## HfTaGaC (space group P$\bar{3}$m1)
DFT (PBEsol) results
electronic density of states near the Fermi level (within about 0.4 eV): 0.311 states/eV per atom

## Zr$_5$Cu$_3$ (space group P4/mmm), neutral Zr vacancy (site 3 of 3), supercell size: 32 atoms
DFT (PBEsol) results
electronic density of states near the Fermi level (within about 0.4 eV): 0.973 states/eV per atom

## TiNbGa$_6$ (space group P4/mmm), neutral Nb vacancy, supercell size: 32 atoms
AM05 results
electronic density of states near the Fermi level (within about 0.4 eV): 0.302 states/eV per atom

## SrAg$_6$Sn$_2$ (space group P4/mmm), neutral Sn vacancy, supercell size: 36 atoms
BEEF-vdW results
electronic density of states near the Fermi level (within about 0.4 eV): 0.353 states/eV per atom